Calculated properties

| Formula | Space group | Case | Theory | Result |
|---|---|---|---|---|
| tetragonal BeHgGeSe4 | #82 | - | DFT-r2SCAN | cell parameter a 5.720 angstrom; unit-cell parameter c 10.40 angstrom |
| rhombohedral Y3VO6 | #148 | N_O (site 2 of 2), site fraction 1/24 | DFT-r2SCAN | cell parameter a 9.374 angstrom; unit-cell parameter c 10.70 angstrom; average distance from the dopant site to its 4 nearest neighbors 2.229 angstrom; relative change in volume per atom 0.112 % |